| Crystal | Space group | Method | Average volume per atom [Å3/atom] |
|---|---|---|---|
| Nb2W4Mo3 | P-3m1, trigonal | r2SCAN | 16.2 |
| BaLaAl4 | F-43m, cubic | r2SCAN | 23.7 |
| Hf3Pd2CuZn3 | P-62m, hexagonal | r2SCAN | 16.5 |
| Rb4Ce3YSe8 | R-3m, rhombohedral | r2SCAN+rVV10 | 32.2 |